1. monoclinic FeHfZrS5 in C2/m, No. 12: r2SCAN+rVV10 max. atomic moment 3.54 μB, saturation magnetisation μ_0M_s 0.00 T, min(E_non-FM) − EFM -10 meV per magnetic atom